First-principles data

compound  symmetry  case  functional  remark  result
MFM capacitor at V = 0 (film: Pca21 HfO2 (111), both electrodes: Ru (0001))  -  6 cation planes thick, hcp Ru strained to fit the film, abrupt single-domain model, polarization counted from cubic fluorite, with 1/2 O removed for each outermost cation at its top interface, polarized away from the top interface, at the interface that the polarization points toward  r²SCAN+rVV10  not checked against measurements  areal density of contacts from the film's O to the electrode's Ru 6.7 per nm²; shortest length of contacts from the film's O to the electrode's Ru 2.05 Å; mean length of contacts from the film's O to the electrode's Ru 2.10 Å; areal density of contacts from the film's Hf to the electrode's Ru 31.2 per nm²; shortest length of contacts from the film's Hf to the electrode's Ru 2.96 Å; mean length of contacts from the film's Hf to the electrode's Ru 3.34 Å
α-cristobalite SiO2(101) with 4.9 single silanols per nm²  -  reaction O-GeCl3* + NH3 → O-GeCl2(NH2)* + HCl (co-reactant's ligand exchange; following O-H* + GeCl4 → O-GeCl3* + HCl; the grafted Ge is bonded to one O of the surface), 1.63 nm² cell  r²SCAN+rVV10  -  length of the new Ge-N bond in the product 1.81 Å; length of the new H-O bond in the product 0.98 Å
monoclinic HfO2  -  complex of a Ca substitutional on Hf and an O vacancy, charge -2, on the O site with 3 Hf at 2.04 to 2.14 Å  DFT-r2SCAN  such values missed their lab check  initial-state O 1s binding-energy shift from the perfect crystal (one atom 3.2 Å from the defect's centre) -0.85 eV; initial-state O 1s binding-energy shift from the perfect crystal (one atom 3.3 Å from the defect's centre, the lower in value of 2 sorts there) -0.81 eV; initial-state O 1s binding-energy shift from the perfect crystal (one atom 3.3 Å from the defect's centre, the higher in value of 2 sorts there) -0.38 eV; initial-state O 1s binding-energy shift from the perfect crystal (one atom 3.5 Å from the defect's centre) -0.30 eV; initial-state O 1s binding-energy shift from the perfect crystal (one atom 4.0 Å from the defect's centre) -0.31 eV
CuAl2  I4/mcm  Mn-Mn pair (Mn on Cu's site), θ phase structure, 96-site supercell, 4.84 Å apart, on lattice sites 4.79 Å apart, sharing 1 host neighbour, antiparallel moments  DFT-r2SCAN  -  change in the relaxation volume on pairing 0.0 Å³; largest displacement of a host atom 0.03 Å; Bader charge of Mn -1.82 e; shortest Mn-Cu distance 2.41 Å; displacement of Mn off the lattice site 0.02 Å
SiO2 on Si3N4  -  N atom (bonded to 3 Si at 1.70 to 1.71 Å; 3.3 Å from the defect's centre; 5.6 Å into the amorphous Si3N4 from the other interface) at a Si dangling bond (backed by three N) (charge -1; 6.9 Å into the amorphous Si3N4 from the interface) in a stack  HSE06 ΔSCF  atoms' shifts narrowly missed their lab check; one small model of the interface  core-level N 1s binding-energy shift (relative to the same atom without the defect) -0.64 eV
intermetallic CaNiIn4  Cmcm, orthorhombic  averaged over orientations, single crystal with fully diffuse surfaces  PBEsol + a Boltzmann size-effect model  not checked against measurements; its bulk resistivity comes from a calculation that missed its lab check  square-wire resistivity at 295 K (5 nm wide) 47.5 μΩ cm; square-wire resistivity at 295 K (10 nm wide) 30.7 μΩ cm; square-wire resistivity at 295 K (20 nm wide) 22.2 μΩ cm; square-wire resistivity at 295 K (50 nm wide) 17.2 μΩ cm
an O vacancy near the interface of amorphous HfO2 on amorphous SiO2 (model 2)  -  1.2 Å into the amorphous SiO2 from interface 1, total charge 0, reaction: Si-Si + HF → Si-F + H-Si  r²SCAN + transition-state theory with a kT/h prefactor  one path at one site in one model; an end point may not be fully relaxed; may include a change elsewhere in the stack; the reactants have a lower arrangement; not checked against measurements  log10 of the zero-point-corrected forward rate per second (at 125 °C) -5.2; log10 of the zero-point-corrected forward rate per second (at 400 °C) 2.4
reaction of adsorbed RuF5 with adsorbed B to give adsorbed RuF4 and adsorbed BF on Ru(0001) pre-covered with 23.6 B atoms per nm²  -  1.02 nm² cell  RPBE//rev-vdW-DF2  the layer has a lower arrangement that the search missed; the surface itself rearranges; the search may have missed a lower arrangement of the layer; only an estimate, as no saddle converged; the top lies below the separated reactants or products  energy of the transition state less that on the clean surface, both relative to the gas -1.48 eV